Computed values

Task: estimate the PBEsol result for Na2Cu3O4 (Immm).
Answer: average DOS within approximately ±0.2 eV of the Fermi level 0.529 states/eV per atom